* wurtzite GaN (P63mc), complex formed by a Fe dopant on a Ga site and a Mg dopant on a Ga site, charge 0, spin 2, about Cs symmetry, nucleus: Ga with 4 N at 1.94 to 1.97 Å, 3.2 Å from the atom with the most spin, mean of 2 alike: PBEsol on HSE06 geometries (remark: the isotropic part lacks core polarization) isotropic ⁶⁹Ga hyperfine coupling a 12.2 MHz, axial ⁶⁹Ga hyperfine coupling b (A∥ = a + 2b) 1.42 MHz
* beta-Ga2O3 (C2/m), N on O's site next to Zn on Ga's site, charge +2, spin 1, on the Ga site with 4 O at a mean 1.84 Å and the O site with 3 Ga at a mean 1.91 Å, about C1 symmetry, nucleus: Ga with 5 O at 1.89 to 2.04 Å, 2.44 Å from the atom with the most spin: hybrid DFT (HSE06) (remark: the ground state is unsure; the isotropic part lacks core polarization) isotropic ⁶⁹Ga hyperfine coupling a -13.6 MHz, axial ⁶⁹Ga hyperfine coupling b (A∥ = a + 2b) 3.78 MHz
* zincblende GaP, Si dopant on a P site, charge 0, spin 1/2, about Cs symmetry, nucleus: Ga with 3 P at 2.35 to 2.39 Å and 1 Si at 2.37 Å, 2.37 Å from the atom with the most spin, mean of 2 alike: DD-PBE0 on HSE06 geometries (remark: probably depends on the cell's size; sensitive to the k-mesh; the isotropic part lacks core polarization) isotropic ⁶⁹Ga hyperfine coupling a -14.4 MHz, axial ⁶⁹Ga hyperfine coupling b (A∥ = a + 2b) 5.60 MHz
* zincblende GaAs, complex formed by an O dopant on an As site and a Se dopant on an As site, charge +1, spin 1/2, about Cs symmetry, nucleus: Ga with 4 As at 2.44 to 2.46 Å, 4.09 Å from the atom with the most spin, mean of 2 alike: PBEsol on HSE06 geometries (remark: this charge is never the stable one; the isotropic part lacks core polarization) isotropic ⁶⁹Ga hyperfine coupling a 88.9 MHz, axial ⁶⁹Ga hyperfine coupling b (A∥ = a + 2b) 5.72 MHz